SrMgZn2H7F (space group Amm2, #38)
functional: HSE06 hybrid DFT
calculated band-gap energy: 1.58 eV